r2SCAN predicts that Mg segregated at the Σ5 (310)[001] symmetric tilt grain boundary in fcc Rh (solute on the Rh site 1.8 Å away from the interface plane, boundary area of 0.91 nm² per solute atom) (remark: this method missed its lab check) has a segregation energy from a substitutional site in bulk Rh (negative if bound) of 0.03 eV.